First-principles data

| crystal | symmetry | case | method | near-Fermi-level density of states (DOS, window half-width ≈ 0.4 eV) [states/eV per atom] |
|---|---|---|---|---|
| Mg5Zn | R32 | Ga substituting for Zn, 1 in 8 | WC | 0.336 |